First-principles data

formula; space group; case; method; remark; result
monoclinic (P21/c) HfO2 with La on 12.5% of the cation sites and F on 6.25% of the anion sites; -; stress-free, one quasi-random Hf28La4O60F4 cell; r2SCAN+rVV10; -; "mean static relative permittivity at constant strain 18.6; smallest eigenvalue of the static ε_r tensor at zero strain change 16.5; median principal value of the static relative permittivity tensor, constant strain 18.3; largest eigenvalue of the static dielectric tensor at fixed strain 21.0"
wurtzite AlN; P63mc; Be on Al's site next to Zr on Al's site, charge +1, spin 1/2, about C1 symmetry, nucleus: Al with 4 N at 1.87 to 1.90 Å, 1.89 Å from the atom with the most spin, the higher in isotropic coupling's size of 2 such; r2SCAN on HSE06 geometries; -; "²⁷Al C_Q 4.60 MHz; local spin population from Voronoi analysis -0.004 electrons"
Si-I; -; Au at a substitutional site paired with Se at a substitutional site, charge +2, spin 1/2, about Cs symmetry, nucleus: Si with 4 Si at 2.35 to 2.36 Å, 3.76 Å from the atom with the most spin, mean of 2 alike; DD-PBE0 on HSE06 geometries; -; local spin population from Voronoi analysis 0.032 electrons
third transition state in the aqueous cleavage of the Si-O bond of SiH(OSiH3)2-OSiH3 (a cluster model of hydrogen silsesquioxane) by HF2⁻; -; "3 further explicit waters, etchant at 1 mol/L, associative path; at this point: Si-O breaks"; ωB97M-V/SMD//B3LYP-D4; -; "Si–O(leaving group) Wiberg bond index 0.23; IAO charge on the central Si atom 1.68 e; IAO-derived partial atomic charge on the O being displaced -0.89 e"
adsorbed nickel atom on freestanding single-layer MoS2 (2H phase) under a biaxial tensile strain of 4%; -; -; dielectric-dependent range-separated hybrid r2SCAN; -; "stable defect charge q (E_F = midgap) 0.00 e; stable charge state, max. 1 e; minimum stable defect charge q_min 0.00 e"
isolated slab with 12 metal-atom layers built from bulk P42/nmc Hf0.5Zr0.5O2 in the (100) orientation; -; clean slab, Hf and Zr on alternating planes, indexed to a 3.6 × 3.6 × 5.2 Å bulk cell; r2SCAN+rVV10; not checked against measurements; "effective coordination number (ECN) in cation layer 1 from the surface, top and bottom averaged 5.6; effective coordination number (ECN) in cation layer 2 from the surface, top and bottom averaged 6.6; effective coordination number (ECN) in cation layer 3 from the surface, top and bottom averaged 6.2; effective coordination number (ECN) in cation layer 4 from the surface, top and bottom averaged 6.6; effective coordination number (ECN) in cation layer 5 from the surface, top and bottom averaged 6.3; effective coordination number (ECN) in cation layer 6 from the surface, top and bottom averaged 6.5"
the aqueous cleavage of the Si-Ge bond of Si(GeH3)3-GeH3 (a cluster model of SiGe) by water (helped by NH3); -; 3 further explicit waters, etchant at 1 mol/L, associative path; ωB97M-V/SMD//B3LYP-D4; this method missed its lab check; "ΔG of the reactant complex vs. separated reactants (25 °C) 27.3 kJ mol⁻¹; G_rel of the Si–O bond-forming, H-transfer transition state TS1 (25 °C, zero at separated reactants) 88.1 kJ mol⁻¹; relative free energy ΔG of the adduct IM1 at 25 °C (separated reactants taken as zero) 73.1 kJ mol⁻¹; ΔG_TS2 relative to the free reactants (Si-Ge breaking, T = 25 °C) 90.7 kJ mol⁻¹; relative Gibbs energy ΔG of INT2 (bond cleaved, incoming group bound to the central atom, 25 °C, separated reactants as zero) 62.2 kJ mol⁻¹; G_rel of the 3rd TS (H transfer, T = 25 °C, zero at separated reactants) 75.4 kJ mol⁻¹"
single-silanol-terminated (101) surface of α-cristobalite SiO2 with a hydroxyl density of 4.9 nm⁻²; -; etch step (*NH)Si(CH3)3 + HCl(g) → *NH2 + SiCl(CH3)3(g) (HCl breaking the last Si-N back bond), 1.63 nm² surface cell; transition-state theory on rev-vdW-DF2//r2SCAN+rVV10; "r2SCAN+rVV10 missed its lab check on barriers; a higher saddle may lie on the way; the saddle covers only a later part of the step"; "decadic logarithm of the barrier-crossing frequency per vacant site in s⁻¹ from the gas at 1 Torr and 250 °C -1.7; decadic logarithm of the barrier-crossing frequency per vacant site in s⁻¹ from the gas at 1 Torr and 600 °C -0.4; log base 10 of the per-second reaction rate constant of the adsorbed species at 25 °C -5.4; log base 10 of the per-second reaction rate constant of the adsorbed species at 250 °C 2.3; log base 10 of the per-second reaction rate constant of the adsorbed species at 600 °C 6.5"
monoclinic HfO2; -; W substituting for Hf paired with an O self-interstitial, charge +1, spin 1/2, about C1 symmetry, nucleus: W with 7 O at 1.87 to 2.29 Å, part of the defect, 3.72 Å from the atom with the most spin; PBEsol on HSE06 geometries; "transition-metal guests' couplings missed their lab check; this charge is never the stable one; the isotropic part lacks core polarization"; ¹⁸³W anisotropic HFCC (A∥ − A_iso)/2 -0.16 MHz
a-In–Ga–Zn–O with cation ratio In:Ga:Zn = 3:2:1; -; In atom (bonded to 5 O at 2.06 to 2.17 Å), quenched, defect-free, sample ID 3; LAK on r2SCAN geometries; "such values missed their lab check, which had only other elements; a learned potential made the glass"; indium-115 quadrupolar coupling C_Q 147 MHz
zincite (ZnO); -; Ga substituting for Zn paired with a Zn monovacancy, lowest formation energy configuration for each q; HSEsol; not checked against measurements; "P_min (q = +1, E_F at VBM), lowest principal value of the elastic dipole tensor P_ij (P > 0 for expansion) 3.0 eV; intermediate principal component of the defect elastic dipole in charge state +1, Fermi energy at the valence-band maximum, positive for a defect that expands the host 4.0 eV; largest principal elastic dipole component, q = +1, Fermi level referenced to and set at the VBM (positive sign for lattice dilation) 4.1 eV"
rutile SnO2; P42/mnm; vanadium (V, which isn't a vacancy) on Sn's site, charge 0, spin 1/2, about D2h symmetry, nucleus: O with 3 Sn at 2.05 to 2.07 Å, 3.8 Å from the atom with the most spin, mean of 4 alike; PBEsol on HSE06 geometries; -; "¹⁷O A_iso -16.7 MHz; axial component of the ¹⁷O hyperfine tensor, (A∥ − A_iso)/2 -0.33 MHz; eQV_zz/h at the ¹⁷O nucleus 6.51 MHz; local spin population from Voronoi analysis 0.004 electrons"